Th$_{3}$In$_{5}$ (space group Cmcm)
functional: r²SCAN
cell volume per atom: 28 Å³ per atom

C13H14O3S2 (space group P21)
functional: r²SCAN+rVV10
cell volume per atom: 10 Å³ per atom

Sr4MgRu3O12 (space group Im-3m)
functional: r²SCAN
cell volume per atom: 12 Å³ per atom

Mg2MnRh3 (space group Cmmm)
functional: r²SCAN
cell volume per atom: 14 Å³ per atom

Zr2CSb (space group P63/mmc)
functional: r²SCAN
cell volume per atom: 18 Å³ per atom

Ce4AmO9 (space group Imm2)
functional: r²SCAN+U
cell volume per atom: 15 Å³ per atom

La$_{8}$Sn$_{2}$Si (space group C2/m)
functional: r²SCAN
cell volume per atom: 32 Å³ per atom

Cr$_{3}$TeBr$_{7}$ (space group P3m1)
functional: r²SCAN+U+rVV10
cell volume per atom: 27 Å³ per atom

La$_{8}$Zn$_{2}$Al (space group C2/m)
functional: r²SCAN
cell volume per atom: 31 Å³ per atom

Ba5Nb5O14 (space group P2/m)
functional: r²SCAN
cell volume per atom: 14 Å³ per atom

YMg$_{2}$Ir (space group Cmcm)
functional: r²SCAN
cell volume per atom: 21 Å³ per atom

Sc$_{2}$MgRh$_{4}$Ga (space group R-3m)
functional: r²SCAN
cell volume per atom: 15 Å³ per atom

C$_{7}$H$_{5}$BrO$_{2}$ (space group P2$_{1}$/c)
functional: r²SCAN+rVV10
cell volume per atom: 11 Å³ per atom

AgVF$_{5}$ (space group C2/c)
functional: r²SCAN+U
cell volume per atom: 14 Å³ per atom

Rb$_{3}$WF$_{7}$ (space group P4/mbm)
functional: r²SCAN+U
cell volume per atom: 18 Å³ per atom

Ba$_{6}$MgAu$_{2}$ (space group Immm)
functional: r²SCAN
cell volume per atom: 44 Å³ per atom